According to LAK on r2SCAN geometries, an O atom (bonded to 3 In and 1 Zn; 3.50 Å from the defect) at interstitial H (charge -1; as a hydroxyl; nearest metals In at 2.6 Å, In at 2.6 Å, In at 2.8 Å, In at 2.9 Å and Zn at 2.9 Å) in a-InGaZnO (In:Ga:Zn = 10:1:1) (remark: such values missed their lab check; a learned potential made the glass; metals trap two of the electrons, and in HSE06 such forms are almost never as stable as charge +1; includes a lasting rearrangement of the glass) has a ¹⁷O quadrupolar coupling constant C_Q of 3.74 MHz.
At the HSE06 on r2SCAN geometries level, an O atom (bonded to 1 In and 2 Ga; to 2 In and 2 Ga without the defect; 2.84 Å from the defect) at an O vacancy holding one H (charge +1; as H on metal; the missing O was bonded to 1 In and 2 Ga; nearest metals Ga at 1.8 Å, Ga at 2.0 Å, In at 2.6 Å, In at 3.3 Å and In at 3.3 Å) in amorphous In-Ga-O with In:Ga = 2:1 (remark: such values missed their lab check; a learned potential made the glass) shows a ¹⁷O quadrupolar coupling constant C_Q of 4.24 MHz.
According to HSE, chromium incorporated on the aluminum sublattice in alpha-Al2O3 (charge +1, spin 1, about C1 symmetry, nucleus: O with 1 Cr at 1.87 Å and 3 Al at 1.88 to 2.01 Å, 1.87 Å from the atom with the most spin) has a ¹⁷O Fermi contact term of 2.39 MHz, a ¹⁷O anisotropic hfi parameter (A∥ − a)/2 of 2.45 MHz, an electric quadrupole interaction constant eQV_zz/h of O-17 of -2.93 MHz, an asymmetry parameter η of 0.72, a site spin magnetisation (Voronoi-cell integration) of 0.021 electrons and a Ns↑ − Ns↓ in the atom's PAW sphere of -0.001 electrons.
At the LDA on r2SCAN+rVV10 geometries level, a free-standing (-111) film of 6 cation layers cut from monoclinic (P21/c) HfO2 (bare, doped with 2 Lu for Hf and 1 O vacancy per 44 Å² cell, dopants in the second cation layer) (remark: not checked against measurements; includes a move of the O vacancy to the surface) shows a Lu doping energy relative to bixbyite Lu2O3 as reactant and monoclinic HfO2 as product of 0.142 eV per Lu and a doping-induced change in the vacuum level difference (dopant-side surface minus opposite surface) of -0.74 eV.
According to harmonic transition-state theory on optB88-vdW//rev-vdW-DF2, the reaction Mo((CH3)3CN)2(N(CH3)2)* → Mo((CH3)3CN)2* + N(CH3)2* on Mo/Si-terminated tetragonal MoSi2(110) (remark: the same calculation in rev-vdW-DF2 missed its lab check on barriers) has a log10(k1/s⁻¹), forward step, T = 200 °C of 9.3, a log10(k1/s⁻¹), forward step, T = 300 °C of 10.0, a log10(k1/s⁻¹), forward step, T = 400 °C of 10.5 and a log10 of the reverse reaction rate per site in s⁻¹ at unit coverages and 300 °C of 7.0.
At the r2SCAN+rVV10 level, the reaction Si-CH3 + CH3OH → Si-OCH3 + CH4 of one molecule with one Si-CH3 bond in organosilicate glass (SiCOH) with one methyl group to each Si (modelled as Si22C22O33H66) (at one 1.84 Å bond picked as typical, with the attacked Si bonded to 3 O and 1 C, and the leaving C to 3 H and 1 Si at angles of 110°, 111° and 112° to the bond) (remark: the glass is a bond-switching model) shows a zero-point energy correction to the pre-reaction complex energy (relative to the free gas and the empty glass) of 0.07 eV, a ZPE correction to the barrier measured from the separated reactants (free gas and empty glass) of -0.05 eV and a zero-point energy correction to the energy of reaction (from the gas-phase molecule and the empty glass, with the by-product released as free gas) of -0.01 eV.
At the HSE06-D3(BJ)//r2SCAN+rVV10 level, the etch step (*Ge)2(*GeH)Ge(SH) + H2O(g) + H2O(g) → (*Ge)2Ge(OH)(SH) + *GeH2 + H2O(g) (H2O breaking the Ge-Ge dimer bond, with a second H2O as the proton's relay) on half-SH, half-H terminated Ge(100)-(2×1) surface (one of each per dimer, every SH on the same side of the row) (site Ge coordinated initially by S (2.26 Å) plus Ge (2.45, 2.46, 2.50 Å), 1.28 nm² surface cell) (remark: r2SCAN+rVV10 missed its lab check on barriers) shows a forward activation barrier starting from the adsorbed reactant of 1.50 eV, a transition state energy with respect to the separated reactants of 0.53 eV, a barrier for the reverse step, starting from the adsorbed products of 0.81 eV and an overall activation barrier including product desorption (maximum energy increase from any state to a subsequent one) of 1.50 eV.
According to PBEsol on r2SCAN geometries, Pd_i in amorphous Ni55W45 (inserted into the largest voids, then relaxed, average over sites) (remark: not checked against measurements; a learned potential made the glass; other atoms move most in some hops) has an E_sol at the TS of the minimum-barrier hop (vs. bulk Pd) of 2.33 eV.